cubic CoSi (cobalt monosilicide) (#198), free-standing (100) nanofilm (thickness 1.75 nm), 32 atomic layers, both faces Co/Si-terminated and cut 1.32 Å above the next Co/Si layer, 300 K, current along the less conductive in-plane <100> axis by r2SCAN meta-GGA (remark: not checked against measurements; magnetic here, unlike the bulk, perhaps spuriously; functionals differ widely on its moments) => ballistic conductance per width 3.69 G₀/nm, ballistic conductance per cross-sectional area 0.163 ×10¹⁵ S/m², ratio to the bulk's ballistic conductance per area 2.48, ratio to the bulk's conductivity (at the same constant relaxation time) 2.22, share of the ballistic conductance in the majority spin channel 36 %
cubic Ir (iridium) (#225), free-standing (110) nanofilm (thickness 0.68 nm), 5 atomic layers, with 9.5 N atoms/nm² adsorbed in an ordered layer on the top face, 300 K, current along [1-10] by r2SCAN meta-GGA (remark: not checked against measurements; the adsorbed layer is unstable against desorbing as molecules) => ballistic conductance per width 11.0 G₀/nm, ballistic conductance per cross-sectional area 1.25 ×10¹⁵ S/m², ratio to the bulk's ballistic conductance per area 0.625, ratio to the bulk's conductivity (at the same constant relaxation time) 0.425
cubic PtAl (#198), free-standing (100) nanofilm (thickness 0.73 nm), 6 atomic layers, both faces Al/Pt-terminated and cut 0.92 Å above the next Al/Pt layer, 300 K, current along the less conductive in-plane <100> axis by PBEsol on rescaled r2SCAN geometries (remark: not checked against measurements) => ballistic conductance per width (Fermi level shifted by -0.2 eV) 4.12 G₀/nm, ballistic conductance per width (Fermi level shifted by -0.1 eV) 4.15 G₀/nm, ballistic conductance per width (Fermi level shifted by +0.1 eV) 4.80 G₀/nm, ballistic conductance per width (Fermi level shifted by +0.2 eV) 5.02 G₀/nm
cubic Mo (molybdenum) (#229), free-standing (111) nanofilm (thickness 0.73 nm), 8 atomic layers, with 5.8 N atoms/nm² adsorbed in an ordered layer on the top face, 300 K, current along [1-21] by PBEsol on rescaled r2SCAN geometries (remark: not checked against measurements) => ballistic conductance per width (Fermi level shifted by -0.2 eV) 6.20 G₀/nm, ballistic conductance per width (Fermi level shifted by -0.1 eV) 6.10 G₀/nm, ballistic conductance per width (Fermi level shifted by +0.1 eV) 3.73 G₀/nm, ballistic conductance per width (Fermi level shifted by +0.2 eV) 5.16 G₀/nm
cubic Cu (copper) (#225), free-standing (111) nanofilm (thickness 0.83 nm), 4 atomic layers, 300 K, current along [1-21] by PBEsol on rescaled r2SCAN geometries (remark: not checked against measurements) => ballistic conductance per width 12.3 G₀/nm, ballistic conductance per cross-sectional area 1.16 ×10¹⁵ S/m², ratio to the bulk's ballistic conductance per area 1.02, ratio to the bulk's conductivity (at the same constant relaxation time) 0.985
MoSi2 (I4/mmm), free-standing 0.78 nm thick (001) film, 6 atomic layers, both faces Si-terminated and cut 1.29 Å above the next Mo layer, with 9.7 F atoms/nm² adsorbed in an ordered layer on the top face, 300 K, current along [010] by PBEsol on rescaled r2SCAN geometries (remark: not checked against measurements) => ballistic conductance per width (Fermi level shifted by -0.2 eV) 5.36 G₀/nm, ballistic conductance per width (Fermi level shifted by -0.1 eV) 5.20 G₀/nm, ballistic conductance per width (Fermi level shifted by +0.1 eV) 8.03 G₀/nm, ballistic conductance per width (Fermi level shifted by +0.2 eV) 5.88 G₀/nm
RhAl (Pm-3m), free-standing 3.01 nm thick (111) film, 35 atomic layers, both faces Al-terminated, 300 K, current along [1-21] by PBEsol on rescaled r2SCAN geometries (remark: not checked against measurements) => ballistic conductance per width (Fermi level shifted by -0.2 eV) 15.2 G₀/nm, ballistic conductance per width (Fermi level shifted by -0.1 eV) 15.9 G₀/nm, ballistic conductance per width (Fermi level shifted by +0.1 eV) 15.2 G₀/nm, ballistic conductance per width (Fermi level shifted by +0.2 eV) 16.5 G₀/nm
cubic Al3Sc (scandium trialuminide) (#221), free-standing (100) nanofilm (thickness 1.84 nm), 9 atomic layers, both faces Al-terminated, 300 K, current along [010] by RPBE on rescaled r2SCAN geometries (remark: not checked against measurements) => ballistic conductance per width 11.3 G₀/nm, ballistic conductance per cross-sectional area 0.470 ×10¹⁵ S/m², ratio to the bulk's ballistic conductance per area 0.819, ratio to the bulk's conductivity (at the same constant relaxation time) 0.871
cubic RuAl (ruthenium aluminide) (#221), free-standing (100) nanofilm (thickness 3.13 nm), 21 atomic layers, both faces Al-terminated, 300 K, current along [010] by r2SCAN meta-GGA (remark: not checked against measurements) => ballistic conductance per width 44.0 G₀/nm, ballistic conductance per cross-sectional area 1.09 ×10¹⁵ S/m², ratio to the bulk's ballistic conductance per area 0.860, ratio to the bulk's conductivity (at the same constant relaxation time) 0.827
hexagonal Ru (ruthenium metal) (#194), free-standing (0001) nanofilm (thickness 1.07 nm), 5 atomic layers, with 7.9 H atoms/nm² adsorbed in an ordered layer on the top face, 300 K, current along [11-20] by RPBE on rescaled r2SCAN geometries (remark: not checked against measurements) => ballistic conductance per width (Fermi level shifted by -0.2 eV) 18.7 G₀/nm, ballistic conductance per width (Fermi level shifted by -0.1 eV) 20.5 G₀/nm, ballistic conductance per width (Fermi level shifted by +0.1 eV) 21.4 G₀/nm, ballistic conductance per width (Fermi level shifted by +0.2 eV) 21.5 G₀/nm
hexagonal TaN (tantalum mononitride) (#187), free-standing (0001) nanofilm (thickness 0.72 nm), 5 atomic layers, both faces Ta-terminated, with 6.7 N atoms/nm² adsorbed in an ordered layer on the top face, 300 K, current along [1-100] by PBEsol + non-self-consistent spin-orbit coupling on rescaled r2SCAN geometries (remark: not checked against measurements) => ballistic conductance per width 6.64 G₀/nm, ballistic conductance per cross-sectional area 0.717 ×10¹⁵ S/m², ratio to the bulk's ballistic conductance per area 37.8, ratio to the bulk's conductivity (at the same constant relaxation time) 34.8
cubic CoSi2 (cobalt disilicide) (#225), free-standing (111) nanofilm (thickness 3.07 nm), 30 atomic layers, both faces Si-terminated and cut 0.77 Å above the next Co layer, with 8.2 N atoms/nm² adsorbed in an ordered layer on the top face, 300 K, current along [10-1] by r2SCAN meta-GGA (remark: not checked against measurements; the adsorbed layer is unstable against desorbing as molecules) => ballistic conductance per width (Fermi level shifted by -0.2 eV) 30.5 G₀/nm, ballistic conductance per width (Fermi level shifted by -0.1 eV) 29.0 G₀/nm, ballistic conductance per width (Fermi level shifted by +0.1 eV) 26.3 G₀/nm, ballistic conductance per width (Fermi level shifted by +0.2 eV) 24.5 G₀/nm
cubic Ag (elemental silver) (#225), free-standing (111) nanofilm (thickness 3.08 nm), 13 atomic layers, 300 K, current along [10-1] by r2SCAN meta-GGA (remark: not checked against measurements) => ballistic conductance per width (Fermi level shifted by -0.2 eV) 34.9 G₀/nm, ballistic conductance per width (Fermi level shifted by -0.1 eV) 35.0 G₀/nm, ballistic conductance per width (Fermi level shifted by +0.1 eV) 35.9 G₀/nm, ballistic conductance per width (Fermi level shifted by +0.2 eV) 36.2 G₀/nm
orthorhombic TiSi2 (titanium disilicide) (#70), free-standing (010) nanofilm (thickness 1.24 nm), with a the shortest axis and c the longest, 18 atomic layers, both faces Si-terminated and cut 0.72 Å above the next Ti layer, 300 K, current along [100] by r2SCAN meta-GGA (remark: not checked against measurements) => ballistic conductance per width 9.23 G₀/nm, ballistic conductance per cross-sectional area 0.579 ×10¹⁵ S/m², ratio to the bulk's ballistic conductance per area 0.865, ratio to the bulk's conductivity (at the same constant relaxation time) 0.621
cubic Ta (tantalum metal) (#229), free-standing (110) nanofilm (thickness 0.7 nm), 3 atomic layers, with 6.5 N atoms/nm² adsorbed in an ordered layer on the top face, 300 K, current along [1-1-1] by RPBE on rescaled r2SCAN geometries (remark: not checked against measurements) => ballistic conductance per width (Fermi level shifted by -0.2 eV) 8.09 G₀/nm, ballistic conductance per width (Fermi level shifted by -0.1 eV) 8.30 G₀/nm, ballistic conductance per width (Fermi level shifted by +0.1 eV) 7.55 G₀/nm, ballistic conductance per width (Fermi level shifted by +0.2 eV) 8.38 G₀/nm
cubic Au (gold) (#225), free-standing (110) nanofilm (thickness 3.06 nm), 21 atomic layers, 300 K, current along [1-10] by PBEsol + non-self-consistent spin-orbit coupling on rescaled r2SCAN geometries (remark: not checked against measurements) => ballistic conductance per width 35.7 G₀/nm, ballistic conductance per cross-sectional area 0.912 ×10¹⁵ S/m², ratio to the bulk's ballistic conductance per area 0.995, ratio to the bulk's conductivity (at the same constant relaxation time) 0.919